* CdLiCsSe₂ (space group P2/m): HSE06 energy per atom referenced to the I-4m2 atomic arrangement 11.34 meV/atom
* RuMnLaP₂ (space group C2): HSE06 (remark: doubtful: it includes the strain energy of another functional's geometry) energy per atom referenced to the I-4m2 atomic arrangement -19.98 meV/atom
* In2Ga2BAs5 (space group Imm2), Imm2 order with 60% unlike pairs: PBEsol (remark: doubtful: it relaxed to a cell whose proportions differ from the given one's by over 8%) energy per atom referenced to the I-4m2 atomic arrangement -2.452 meV/atom
* Pb₄SSe₂Te (space group Cmme): PBEsol energy per atom referenced to the I-4m2 atomic arrangement -5.156 meV/atom
* Al₂Ga₂InP₅ (space group C222₁): HSE06 energy per atom referenced to the I-4m2 atomic arrangement -4.444 meV/atom
* Ag2InSbSe4 (space group Cccm): HSE06 (remark: doubtful: it includes the strain energy of another functional's geometry) energy per atom referenced to the I-4m2 atomic arrangement -10.44 meV/atom
* HfCrCN (space group P2₁/c): r2SCAN+rVV10 (remark: doubtful: it includes the strain energy of another functional's geometry) energy per atom referenced to the I-4m2 atomic arrangement 1.962 meV/atom
* SnZnAu₂Sr (space group C2): SG4 (remark: doubtful: it includes the strain energy of another functional's geometry) energy per atom referenced to the I-4m2 atomic arrangement 8.059 meV/atom
* GeSc₂S₄ (space group Cmme): PET-OMAD-S (machine-learned potential) (remark: doubtful: the cell's symmetry or starting geometry may have kept it from a lower structure) energy per atom referenced to the I-4m2 atomic arrangement 1.900 meV/atom
* CdNaRbTe₂ (space group P2/c): HSE06 (remark: doubtful: it includes the strain energy of another functional's geometry) energy per atom referenced to the I-4m2 atomic arrangement -18.00 meV/atom
* CaFeIrGe2 (space group F222), F222 order: HSE06 (remark: doubtful: it includes the strain energy of another functional's geometry) energy per atom referenced to the I-4m2 atomic arrangement -7.199 meV/atom
* Zn₂Cd₂MgO₅ (space group C222₁): LDA (remark: doubtful: it includes the strain energy of another functional's geometry) energy per atom referenced to the I-4m2 atomic arrangement -3.009 meV/atom
* NiCuSrP₂ (space group C2): optPBE-vdW (remark: doubtful: it includes the strain energy of another functional's geometry) energy per atom referenced to the I-4m2 atomic arrangement -6.848 meV/atom
* Sn₃GeSi₂ (space group C222₁): LDA (remark: doubtful: it includes the strain energy of another functional's geometry) energy per atom referenced to the I-4m2 atomic arrangement -0.440 meV/atom